Computed values

Task: estimate the ωB97M-V//ωB97X-D3(BJ) result for gaseous TaClBr (name: bromochlorotantalum) (remark: not checked against measurements; a ground state's spin is unsure).
Answer: vertical ionization energy 8.00 eV, adiabatic ionisation energy 7.65 eV, EA_vert 1.70 eV, EA (adiabatic) 1.73 eV and vertical detachment energy of the anion 1.78 eV